Simulation summary

## Fe3Lu/a-ZrO2
DFT (r2SCAN) results
remark: a learned potential made the glass
work function of the metal surface exposed by separating the interface: 3.246 eV
W_sep (unrelaxed): 3.939 J/m²

## I41/amd titanium dioxide (101)/F-43m gallium antimonide (110) heterostructure
r2SCAN+rVV10 with HSE06 band edges results
VBM of TiO2 relative to GaSb: -2.95 eV
CBM of TiO2 relative to GaSb: 0.03 eV

## magnesium diboride–H-terminated diamond(100) interface
r2SCAN with HSE06 band edges results
remark: this method failed its lab check
n-SBH: 4.90 eV
p-SBH: 0.40 eV

## Pca21 hafnium oxide (110)/F-43m zinc telluride (110) heterostructure
r2SCAN+rVV10 with HSE06 band edges results
VBM of HfO2 relative to ZnTe: -3.26 eV
CBM of HfO2 relative to ZnTe: 0.75 eV